Compound; Symmetry; Case; Functional; Remark; Result
atomic Cl adsorbed on Mo(110) precovered with 8.0 N per nm²; -; 1.12 nm² cell; rev-vdW-DF2; -; d_min(Cl–Mo), adsorbate Cl to surface Mo 2.49 Å
NaAuGe (sodium gold germanide); #44; crystal structure from r²SCAN, cell edges a, b, c in order of increasing length; r2SCAN + SOC + Boltzmann transport with a constant mean free path; not checked against measurements; "transverse Lorentz-force magnetoresistance Δρ/ρ (mean over three axes, B × MFP = 100 T nm) 0.85 %; transverse Lorentz-force magnetoresistance Δρ/ρ (mean over three axes, B × MFP = 1000 T nm) 28 %; longitudinal orbital magnetoresistance Δρ/ρ at Bℓ = 100 T nm, averaged over three axes 0.43 %; longitudinal orbital magnetoresistance Δρ/ρ at Bℓ = 1000 T nm, averaged over three axes 16 %"
intermetallic Ru2Al3; #139; point defect N_i, p(NH3) = p(H2) = 1 bar, assuming no compound formation; RPBE on rescaled r2SCAN geometries; not checked against measurements; "log₁₀ solubility of N (N/host atomic ratio) at 100 °C -18.4; log₁₀ solubility of N (N/host atomic ratio) at 400 °C -9.9; log₁₀ solubility of N (N/host atomic ratio) at 800 °C -5.7"
a-In–Ga–Zn–O with cation ratio In:Ga:Zn = 2:2:1; -; O atom (bonded to 2 In, 1 Ga and 1 Zn at 1.88 to 2.36 Å), pristine, quenched model 2; LAK on r2SCAN geometries; "such values missed their lab check; a learned potential made the glass"; C_Q(¹⁷O) -2.36 MHz
the gas-phase dissociative ionization e⁻ + AsH2(NH2) → AsH(NH2)⁺ + H + 2 e⁻; -; -; CCSD(T)//ωB97X-D3(BJ); not checked against measurements; 0 K thermochemical threshold energy 10.24 eV
gas-phase fragmentation of the SiHFBrI⁻ anion to Br⁻ and neutral SiHFI; -; -; ωB97M-V//ωB97X-D3(BJ); not checked against measurements; dissociation energy (T = 0 K) 1.67 eV
the gas-phase dissociation ZrCl2(NH2)2 → ZrCl(NH2)2 + Cl; -; -; ωB97M-V//ωB97X-D3(BJ); not checked against measurements; bond dissociation energy at 0 K 5.09 eV
gaseous GeH2(CF3)⁺; -; singlet, cation of: dihydrido(trifluoromethyl)germanium; ωB97X-D3(BJ); -; "Hirshfeld charge on Ge 0.81 e; q_Hirshfeld per H atom 0.05 e; Hirshfeld charge on the CF₃ group 0.09 e"
gaseous WF6(NHMe2); -; name: (dimethylamine)hexafluorotungsten; ωB97X-D3(BJ); -; "length of the shortest bond between central W and ligand F 1.865 Å; longest W–F distance from the central atom to a ligand 1.879 Å; R_W–N 2.316 Å; smallest F–W–F valence angle 77 degrees; largest angle subtended at W by two F atoms 149 degrees; θ_min(F–W–N) 72 degrees"
ionization of [TiCl3(OH)(H2O)2] in water to its conjugate base [TiOCl3(H2O)2]⁻ and H⁺; -; -; r2SCAN-D4/SMD//B3LYP-D4 with 12 explicit outer waters; "the same calculation in ωB97M-V/SMD missed its lab check; the method's mean absolute error on like measurements is 2.6 log units"; −log₁₀ Ka (T = 25 °C) 1.4
gaseous FeCpCl(CO)2; -; name: dicarbonylchloro(cyclopentadienyl)iron; binary-encounter-Bethe (BEB) theory on Hartree-Fock orbitals with an ωB97M-V threshold; "not checked against measurements; Hartree-Fock's electronic state may differ from DFT's"; "total electron impact ionisation cross-section at 50 eV 19.7 Å²; total electron impact ionisation cross-section at 70 eV 21.4 Å²; total electron impact ionisation cross-section at 100 eV 21.4 Å²; total electron impact ionisation cross-section at 200 eV 17.8 Å²; total electron impact ionisation cross-section at 500 eV 10.9 Å²; total electron impact ionisation cross-section at 1000 eV 6.74 Å²"
a-In–Ga–Zn–O with cation ratio In:Ga:Zn = 1:3:6; -; "H atom (neighbours Zn at 1.72 Å (which has 3 O), Zn at 1.76 Å (3 O); nearest O at 2.48 and 2.79 Å) at an O vacancy holding two H (charge +1; as two H on metals; the missing O was bonded to 4 Zn; nearest metals Zn at 1.8 Å, Zn at 2.1 Å, Zn at 2.5 Å, Zn at 2.8 Å and Ga at 3.4 Å)"; HSE06 on r2SCAN geometries; "a learned potential made the glass; the structure isn't a minimum in HSE06; this form is never the stable one in HSE06"; "A_iso(¹H) 385 MHz; principal ¹H hyperfine coupling constant of least magnitude 383 MHz; principal value of A(¹H) with the second-largest magnitude 384 MHz; ¹H hyperfine coupling tensor principal component (largest in magnitude) 386 MHz"